DFT results

CoMn$_2$Ni [No. 47] was studied in PBEsol, where its density of states within about 0.4 eV of the Fermi level equals 1.492 states/eV per atom.
Zn replacing In (3-fold site) in CIn$_2$Te [No. 160] (25% Zn) was studied in PBEsol, where its density of states within about 0.4 eV of the Fermi level equals 0.262 states/eV per atom.
A neutral Zr-on-Sc antisite (site 3 of 5) in ScZr [P3m1] (40-atom cell) was studied in PBE, where its density of states within about 0.4 eV of the Fermi level equals 1.369 states/eV per atom.
S replacing P in BaCuP [No. 194] (1 in 8) was studied in PBEsol (remark: doubtful), where its density of states within about 0.4 eV of the Fermi level equals 0.260 states/eV per atom.
The neutral O interstitial in CHf$_5$N$_4$ [No. 166] (30-atom cell) was studied in LDA, where its density of states within about 0.4 eV of the Fermi level equals 0.222 states/eV per atom.
A neutral N vacancy (next to 3 Hf and 3 Ti) in Ti2HfCN2 [P3m1] (under +2.4% of biaxial strain in the (0001) plane, 24-atom cell) was studied in PBEsol, where its density of states within about 0.4 eV of the Fermi level equals 0.336 states/eV per atom.
Within GFN1-xTB (tight binding), SnSi7 [P3m1] is found to have a density of states within about 0.4 eV of the Fermi level of 0.122 states/eV per atom.
A neutral Ta vacancy (site 1 of 3) in TaNbC2 [P3] (36-atom cell) was studied in PBEsol, where its density of states within about 0.4 eV of the Fermi level equals 0.340 states/eV per atom.
Within PBEsol, 6R-calcium disilicide is found to have a density of states within about 0.4 eV of the Fermi level of 0.191 states/eV per atom.
Within optB88-vdW, a neutral C monovacancy (next to 3 Nb and 1 Si) in C$_2$NbSi [No. 186] (32-atom cell) is found to have a density of states within about 0.4 eV of the Fermi level of 0.396 states/eV per atom.
Within rev-vdW-DF2, Al$_2$C$_2$HfNb$_3$ [No. 156] is found to have a density of states within about 0.4 eV of the Fermi level of 0.344 states/eV per atom.
A neutral Fe monovacancy in iron aluminate (FeAl$_2$O$_4$) [No. 227] (28-atom cell) was studied in PBE (remark: doubtful: the average over energy may be far from the value at the Fermi level itself, and can even change the other way), where its density of states within about 0.4 eV of the Fermi level equals 0.190 states/eV per atom and its spin polarisation near the Fermi level equals -44.85 %.
Ga replacing Si (next to 3 Hf, 2 Si and 4 Zr) in HfSi$_2$Zr [No. 11] (1 in 16) was studied in PBEsol, where its density of states within about 0.4 eV of the Fermi level equals 0.304 states/eV per atom.
Within RPBE, Lu substituting for Y in a sheet of YCI (1 in 8) is found to have a density of states within about 0.4 eV of the Fermi level of 0.262 states/eV per atom.
Within WC, CCrS [No. 31] is found to have a density of states within about 0.4 eV of the Fermi level of 0.624 states/eV per atom.
Within LDA, YSc3B8 [P6/mmm] is found to have a density of states within about 0.4 eV of the Fermi level of 0.319 states/eV per atom.
BC$_2$Sc$_2$ [No. 139] was studied in AM05, where its density of states within about 0.4 eV of the Fermi level equals 0.367 states/eV per atom.
Within PBEsol, Fe replacing Ru in CoNiRu$_2$ [No. 47] (6.25% Fe) is found to have a density of states within about 0.4 eV of the Fermi level of 1.319 states/eV per atom, a spin polarisation near the Fermi level of -5.27 %, a net spin moment of the cell of 12.56 μB and a largest spin moment on one atom of 2.487 μB.
Al$_3$Mo$_3$Ti [No. 146] was studied in revTPSS, where its density of states within about 0.4 eV of the Fermi level equals 0.789 states/eV per atom.
Si replacing As in AsGaInN [No. 25] (under -2% of biaxial strain in the (100) plane (on the ordered crystal's own axes), 25% Si) was studied in PBEsol, where its density of states within about 0.4 eV of the Fermi level equals 0.168 states/eV per atom.
Sn replacing As in AsGa$_3$NP [No. 156] (1 in 4) was studied in vdW-DF-cx, where its density of states within about 0.4 eV of the Fermi level equals 0.135 states/eV per atom.
Nb substituting for Mo (site 3 of 3) in Ta3Mo3Al2C4 [P3m1] (16.7% Nb) was studied in SCAN, where its density of states within about 0.4 eV of the Fermi level equals 0.381 states/eV per atom.
As replacing S (next to 3 Ta) in NbS$_4$Ta [No. 194] (4.17% As) was studied in PBE+D3(BJ), where its density of states within about 0.4 eV of the Fermi level equals 0.560 states/eV per atom.
Sb replacing Sn in Ge$_2$SiSn [No. 156] (1 in 9) was studied in PBE, where its density of states within about 0.4 eV of the Fermi level equals 0.131 states/eV per atom.